formula	theory	remark	result
TiO2(110) [P42/mnm] deposited on YPtSb(110) [F-43m]	r²SCAN+rVV10	-	work of interfacial separation 1.43 J m-2; minimum distance across the interface d_min 2.12 Å; interfacial dipole energy 1.30 eV
NbN on GaN(0001)	r²SCAN with HSE06 band edges	this method failed its lab check	φBn 0.80 eV; φBp 2.35 eV
CaBi2/GaN(10-10) Schottky contact	r²SCAN with HSE06 band edges	this method failed its lab check	φBn 0.72 eV; φBp 2.43 eV
Mg5Ga2/Si(110) Schottky contact	r²SCAN	-	interface energy 0.68 J m-2
Rb2PtC2(10-10) [P-3m1] deposited on BP(110) [F-43m]	r²SCAN+rVV10	-	work of interfacial separation 0.41 J m-2; minimum distance across the interface d_min 3.35 Å; interfacial dipole energy -2.75 eV
HfGe on AlGaAs2(110)	r²SCAN	-	interface energy 0.32 J m-2
MoSi2N4 on GeSe	r²SCAN+rVV10 with HSE06 band edges	-	band offset CBM(MoSi2N4) − CBM(GeSe) -0.469 eV
RuSi(100) [P213]/CdZnTe2(100) [P-4m2] [zincblende (110)] heterojunction	r²SCAN+rVV10 with HSE06 band edges	-	band offset VBM(RuSi) − VBM(CdZnTe2) 0.58 eV; band offset CBM(RuSi) − CBM(CdZnTe2) -0.25 eV